Computed values

| compound | space group | functional | result |
|---|---|---|---|
| ZnBaSi3O8 | P-1, triclinic | r2SCAN | electron density of states mass 0.48 m_e; effective density of conduction states at 300 K 8.3e+18 per cm³; distance to the next conduction band 1.79 eV; hole mass 13 m_e; hole density of states mass 12 m_e; effective density of valence states at 300 K 1.1e+21 per cm³ |
| In4Ag2Sc | P4/mmm, tetragonal | r2SCAN | bulk modulus 70 GPa |
| Rh4WMg3 | P4/mmm, tetragonal | r2SCAN | reflectance (450 nm) 51 %; reflectance (550 nm) 55 %; reflectance (633 nm) 60 %; reflectance (650 nm) 61 % |
| Zr2Au6In | C2/m | r2SCAN | electrons per atom (filled shells, In 5p) 2.6; band centre from the Fermi level (filled shells, In 5p) -4.17 eV |